Calculated properties

formula; space group; case; functional; result
cubic Sc15VRu8Pt8; F-43m; -; r2SCAN; heat of formation -0.97 eV per atom
tetragonal ordered Sn0.2Ge0.8; I4_1/a; (501) surface plane; r2SCAN+rVV10; electron work function 4.49 eV